[r2SCAN] amorphous InGaZnO4 (cooled at 3 K/ps), Ga atom (neighbours O at 1.82, 1.87 and 1.90 Å; nearest metal Zn at 3.06 Å; 1.62 Å from the defect) with the most spin in its sphere at an O vacancy (charge +1; the missing O was bonded to 1 In, 1 Ga and 2 Zn; nearest metals Ga at 1.6 Å, In at 2.1 Å, Zn at 2.5 Å, Zn at 2.5 Å and Zn at 3.7 Å) (remark: not checked against measurements; a learned potential made the glass; this method's Ga and In couplings were 30 to 70% too small in two measured radicals; the isotropic part lacks core polarization; this form is never the stable one in HSE06): a_iso for ⁶⁹Ga = 2270 MHz, smallest-magnitude principal value of the ⁶⁹Ga hyperfine tensor = 2197 MHz, ⁶⁹Ga hyperfine coupling Ayy (intermediate-magnitude principal value) = 2201 MHz, principal ⁶⁹Ga HFCC (largest in magnitude) = 2412 MHz
[HSE06 on r2SCAN geometries] amorphous Ga2O3, Ga atom (neighbours O at 1.89, 1.90, 1.98, 2.02, 2.08 and 2.11 Å; nearest metal Ga at 2.94 Å; 4.27 Å from the defect) at an O vacancy (charge +1; the missing O was bonded to 4 Ga; nearest metals Ga at 1.7 Å, Ga at 2.1 Å, Ga at 2.2 Å, Ga at 2.3 Å and Ga at 3.3 Å) (remark: not checked against measurements; a learned potential made the glass; this method's Ga and In couplings were 30 to 70% too small in two measured radicals; the isotropic part lacks core polarization; this form is never the stable one in HSE06): a_iso for ⁶⁹Ga = 55.8 MHz, smallest-magnitude principal value of the ⁶⁹Ga hyperfine tensor = 52.9 MHz, ⁶⁹Ga hyperfine coupling Ayy (intermediate-magnitude principal value) = 53.2 MHz, principal ⁶⁹Ga HFCC (largest in magnitude) = 61.3 MHz
[HSE06 on r2SCAN geometries] amorphous In-Ga oxide (In:Ga = 1:1), Ga atom (neighbours O at 1.86, 1.87 and 1.87 Å; nearest metal Ga at 2.80 Å; 1.91 Å from the defect) with the most spin in its sphere at an O vacancy (charge +1; the missing O was bonded to 1 In and 2 Ga; nearest metals Ga at 1.9 Å, Ga at 2.0 Å, In at 2.5 Å, In at 2.9 Å and Ga at 3.2 Å) (remark: not checked against measurements; a learned potential made the glass; it may ionize in a larger cell; this method's Ga and In couplings were 30 to 70% too small in two measured radicals; the isotropic part lacks core polarization; this form is never the stable one in HSE06): a_iso for ⁶⁹Ga = 1367 MHz, smallest-magnitude principal value of the ⁶⁹Ga hyperfine tensor = 1305 MHz, ⁶⁹Ga hyperfine coupling Ayy (intermediate-magnitude principal value) = 1312 MHz, principal ⁶⁹Ga HFCC (largest in magnitude) = 1484 MHz
[LAK on r2SCAN geometries] amorphous Ga-Zn mixed oxide with a molar Ga-to-Zn ratio of 1:1, Ga atom (neighbours O at 1.87, 1.92, 1.95, 1.95 and 1.97 Å; nearest metal Ga at 2.87 Å; 4.58 Å from the defect) at an O vacancy (charge +1; the missing O was bonded to 3 Ga; nearest metals Ga at 1.6 Å, Ga at 1.9 Å, Ga at 2.7 Å, Zn at 3.2 Å and Zn at 3.2 Å) (remark: not checked against measurements; a learned potential made the glass; the isotropic part lacks core polarization; this form is never the stable one in HSE06): a_iso for ⁶⁹Ga = 26.8 MHz, smallest-magnitude principal value of the ⁶⁹Ga hyperfine tensor = 24.7 MHz, ⁶⁹Ga hyperfine coupling Ayy (intermediate-magnitude principal value) = 25.1 MHz, principal ⁶⁹Ga HFCC (largest in magnitude) = 30.6 MHz
[LAK on r2SCAN geometries] amorphous Ga-Zn mixed oxide with a molar Ga-to-Zn ratio of 5:1, Ga atom (neighbours O at 1.80, 1.83, 1.88 and 1.89 Å; nearest metal Ga at 3.07 Å; 4.41 Å from the defect) at an O vacancy holding one H (charge 0; as H on metal; the missing O was bonded to 3 Ga; nearest metals Ga at 1.6 Å, Ga at 1.7 Å, Ga at 1.9 Å, Zn at 3.2 Å and Ga at 3.3 Å) (remark: not checked against measurements; a learned potential made the glass; the isotropic part lacks core polarization; this form is never the stable one in HSE06): a_iso for ⁶⁹Ga = 194 MHz, smallest-magnitude principal value of the ⁶⁹Ga hyperfine tensor = 186 MHz, ⁶⁹Ga hyperfine coupling Ayy (intermediate-magnitude principal value) = 187 MHz, principal ⁶⁹Ga HFCC (largest in magnitude) = 211 MHz
[HSE06 on r2SCAN geometries] amorphous In-Ga oxide (In:Ga = 1:5), Ga atom (neighbours O at 1.90, 1.92, 1.97 and 2.01 Å; nearest metal Ga at 2.90 Å; 1.92 Å from the defect) with the most spin in its sphere at an O vacancy (charge +1; the missing O was bonded to 3 Ga; nearest metals Ga at 1.7 Å, Ga at 1.9 Å, Ga at 2.2 Å, Ga at 3.4 Å and Ga at 3.5 Å) (remark: not checked against measurements; a learned potential made the glass; this method's Ga and In couplings were 30 to 70% too small in two measured radicals; the isotropic part lacks core polarization; this form is never the stable one in HSE06): a_iso for ⁶⁹Ga = 1287 MHz, smallest-magnitude principal value of the ⁶⁹Ga hyperfine tensor = 1232 MHz, ⁶⁹Ga hyperfine coupling Ayy (intermediate-magnitude principal value) = 1233 MHz, principal ⁶⁹Ga HFCC (largest in magnitude) = 1397 MHz